Computed values

crystal	symmetry	system	functional	remark	result
SbSeO	I4/mmm	on the lattice of SbSO	r2SCAN	-	DOS near E_F (about ±0.2 eV) 0.102 states/eV per atom
MgMnRh2	Fm-3m	on the lattice of MgTaRh2	LDA (VWN)	-	net magnetization 0.93 Bohr magnetons per atom
Co2Zr8N	C2/m, #12	-	MS1	doubtful: it includes the strain energy of another functional's geometry	formation energy from the elements -0.49 eV per atom
Nb6HfC2N5	Imm2, #44	under 4 GPa	r2SCAN	-	DOS near E_F (about ±0.4 eV) 0.397 states/eV per atom
Sc4CSb2	I4/mmm	-	HSE06	-	c33 192.2 GPa; c44 25.76 GPa; VRH Poisson's ratio 0.271; polycrystalline longitudinal elastic wave velocity v_l 5.441 km/s; transverse wave speed c_T in a polycrystalline solid 3.052 km/s; Debye temperature derived from elastic moduli 367.8 K
Ag3NaK2C6	C2/m, #12	-	mBJ	-	calculated minimum direct band gap 3.306 eV
Hg2Mn3Se4Te	Imm2	-	HSE06	-	net magnetization 1.50 Bohr magnetons per atom
MnAg2BaSe4	I222, #23	-	MS1	doubtful: it includes the strain energy of another functional's geometry	formation energy from the elements -0.71 eV per atom
IrCo7	I4/mmm, #139	-	TM	-	DOS near E_F (about ±0.2 eV) 1.173 states/eV per atom; DOS spin polarization near E_F -78.56 %; largest on-site spin moment 1.879 μB
Cu4IrTa	F-43m, #216	-	SevenNet-l3i5 (machine-learned potential)	without LO-TO splitting	ω_max(Γ) 394 cm-1
CuAg4CoW2	P4/mmm, #123	fixed W2CoPt4Cu cell	PBEsol	-	DOS near E_F (about ±0.2 eV) 1.074 states/eV per atom; DOS spin polarization near E_F -23.13 %; largest on-site spin moment 1.726 μB
GaAlIn2ScN5	Cm, #8	-	HSE06	-	volume per atom 13.3 A^3/atom